First-principles data

Within PW91, a freestanding sheet of Sb4S3SeTe2 (uniaxial Δa/a0 = +4%, with a the shortest lattice vector) (remark: doubtful) is found to have an ionization energy of 5.36 eV.
A freestanding sheet of CdSn3O4 (uniaxial ΔL/L0 = +1% along the in-plane direction orthogonal to a shortest lattice vector) was studied in DFT-PBEsol (remark: doubtful), where its ionization energy equals 4.51 eV.
Within DFT-HSE06, a freestanding sheet of HfSSe is found to have an ionization energy of 6.21 eV.
A freestanding sheet of As4Se4BrClI2 was studied in TPSS, where its ionization energy equals 5.37 eV.
A sheet of SnTe (+0.75% uniaxial strain in its plane, at right angles to a shortest lattice vector) was studied in DFT-PBE (remark: doubtful: the k-points may have missed a band edge, or a crossing of bands), where its ionization energy equals 4.13 eV.
Within DFT-PBE, a freestanding sheet of TiSnS4 is found to have an ionization energy of 6.42 eV.
A sheet of P was studied in MS2, where its ionization energy equals 5.35 eV.
Within DFT-r2SCAN, a freestanding sheet of GeS2 (germanium disulphide) (uniaxial ΔL/L0 = +1.5% along the in-plane direction orthogonal to a shortest lattice vector) is found to have an ionization energy of 5.95 eV.
A sheet of InSe (+2% uniaxial strain along a shortest lattice vector) was studied in DFT-HSE06, where its ionization energy equals 5.79 eV.
A freestanding sheet of HfSnSeS3 (uniaxial ΔL/L0 = +0.8% along the in-plane direction orthogonal to a shortest lattice vector) was studied in revPBE, where its ionization energy equals 6.40 eV.
Within MS2, a freestanding sheet of Zr4S5Se3 is found to have an ionization energy of 6.19 eV.
A freestanding sheet of CdI2 (cadmium diiodide) was studied in DFT-PBE, where its ionization energy equals 6.41 eV.
A freestanding sheet of BiSbS3 was studied in DFT-PBEsol, where its ionization energy equals 5.89 eV.
A freestanding sheet of ZrSn3S8 (+1.5% in-plane uniaxial strain perpendicular to the shortest lattice vector, other dimensions fixed) was studied in PBE0@PBE, where its ionization energy equals 7.60 eV.
A freestanding sheet of MoSTe (uniaxial Δa/a0 = +2%, with a the shortest lattice vector) was studied in DFT-PBEsol (remark: doubtful), where its ionization energy equals 5.76 eV.
Within DFT-PBE, a freestanding sheet of WMoSe4 (-1.6% in-plane biaxial strain) is found to have an ionization energy of 5.13 eV.